{"compound": "monoclinic HfO2(001) between Ti3AlC(001) electrodes", "system": "C atom (bonded to 6 Ti at 2.02 to 2.15 Å; 3.0 Å from the defect's centre; 2.1 Å into the electrode from the electrode's other outer plane) at interstitial F (4.1 Å into the electrode from the electrode's outer plane) in a stack", "method": "PBEsol ΔSCF on r²SCAN geometries", "remark": "atoms' shifts narrowly missed their lab check; one small model of the interface; the stack's own moments are left out", "C 1s core-electron binding energy (CEBE) from the Fermi level, with one-line calibration to experiment [eV]": 282.40, "C 1s XPS chemical shift from the mean line of the electrode interior in the defect-free stack [eV]": 0.06, "C 1s ΔBE (initial-state part, ref. mean BE inside the electrode without the defect) [eV]": 0.05, "screening contribution to the C 1s binding-energy shift, referenced to the average inside the electrode of the defect-free stack [eV]": 0.01}
{"compound": "SiCl3(a) → SiCl2(a) + Cl(a) on Si-terminated NiSi2(111) predosed to a coverage of 7.8 O atoms/nm²", "system": "cell cross-section 1.15 nm^2", "method": "optB88-vdW//rev-vdW-DF2", "remark": "the same calculation in rev-vdW-DF2 missed its lab check on clean surfaces' barriers; the layer has a lower arrangement that the search missed; the surface itself rearranges; counts from the reactant's rearranged layer; the search may have missed a lower arrangement of the layer; may include a further rebuilding of the surface", "TS energy shift, covered minus clean surface, gas-referenced [eV]": 0.00}
{"compound": "zb-AlN:Mg,W with Mg on 37.5% and W on 12.5% of cation sites", "system": "zero pressure, one Al24Mg18W6N48 SQS", "method": "r²SCAN+rVV10", "mean net Bader charge of Al [e]": 2.48, "mean net Bader charge of Mg [e]": 1.69, "mean net Bader charge of W [e]": 2.44, "mean net Bader charge of N [e]": -2.18}
{"compound": "interstitial H in amorphous Al-Sn-Zn oxide (Al:Sn:Zn = 1:2:4)", "system": "mean over sites", "method": "HSE06 (relaxed in HSE06)", "remark": "a learned potential made the glass; not checked against measurements; some of its traps are shallow in r2SCAN, and may ionise in a larger cell", "hydride-to-hydroxyl conversion energy at charge -1 with two electrons trapped beside the OH [eV]": -0.77}
{"compound": "vapor-phase conversion of GaHF2 and BH3 into GaH2F and BH2F by exchange of ligands", "method": "r²SCAN-D4//ωB97X-D3(BJ)", "remark": "not checked against measurements", "ΔH_rxn at 298 K [kJ/mol]": -60.8}
{"compound": "Al(Me-amd)(CH3)2 adsorbed on Al/Ru-terminated RuAl(110)", "system": "Me-amd: N,N'-dimethylacetamidinate", "method": "r²SCAN+rVV10//rev-vdW-DF2", "remark": "the same calculation in rev-vdW-DF2 missed its lab check; some starts fell apart, so it may be short-lived; the slab's lower magnetic state isn't used", "energy of adsorption (negative = exothermic) [eV]": -2.47, "E_form using solid Al and CH4, NH3 and H2 gases as references [eV]": 2.78}
{"compound": "(Al, Nb) co-doped Ruddlesden-Popper Sr5Ti4O13 (1 Al and 1 Nb on Ti sites per 2 formula units)", "system": "lowest-energy arrangement found, stress-free, space group C2, axes of the ideal Ruddlesden-Popper cell with a ≤ b", "method": "PBEsol on r²SCAN+rVV10 geometries", "remark": "not checked against measurements", "average BEC of Nb along a [e]": 6.24, "mean Born charge of niobium in the b direction [e]": 6.25, "mean niobium Born dynamical charge along c [e]": 7.92, "average BEC of Al along a [e]": 4.07, "mean Born charge of aluminum in the b direction [e]": 4.07, "mean aluminum Born dynamical charge along c [e]": 4.12}
{"compound": "SnO2 (P42/mnm) with Mn on 4.17% of the Sn sites (1.1×10²¹ cm⁻³)", "system": "periodic array of neutral dopants, at the undoped r2SCAN lattice, no spin-orbit coupling", "method": "LAK on r²SCAN geometries", "remark": "not checked against measurements", "ΔE_VBM (doped minus undoped, host cores aligned) [eV]": 0.070, "valence-band-edge spectral weight after doping [%]": 95, "percentage contribution of manganese to the valence band maximum (VBM) [%]": 0.0, "minority-spin VBM minus majority-spin VBM [eV]": 0.028}